Compound  Space group  Method  Electron Fermi-surface complexity factor calculated with the HSE06 hybrid functional  HSE06 electron DOS mass [m0]  HSE06 electron effective mass along the lightest direction [m0]  Effective mass m* of electrons along the axis of largest mass from the HSE06 hybrid functional [m0]  Smallest HSE06 direct gap between the first and second conduction bands near the band edge [eV]  Assured electron complexity factor (HSE06)
HP3-SiS₂  -  a calculation of masses (PBEsol's bands fitted to HSE06's, without spin-orbit coupling)  1.0  0.48  0.37  0.57  1.26  1.0
ScHSe  P-6m2, hexagonal  a calculation of masses (PBEsol's bands fitted to HSE06's, with spin-orbit coupling)  1.4  1.08  0.69  2.10  0.02  1.4